Simulation summary

compound	symmetry	method	calculated energy band gap [eV]
TiBiRu₂O₆	R3	PBEsol	0.0